Calculated properties

[DFT (r2SCAN)] NiAg18N6Se5O18 (P3, trigonal): shear modulus = 11 GPa, elastic modulus (E) = 30 GPa
[DFT (r2SCAN)] Sc5Te8 (C2/m): shear modulus = 18 GPa, elastic modulus (E) = 47 GPa